Calculated properties

Within AM05, Pt4SiGe3 (space group Pm) (remark: doubtful: it includes the strain energy of another functional's geometry) is found to have an energy relative to the composition-weighted average of PtSi and PtGe in their Pnma forms of 4.229 meV per atom.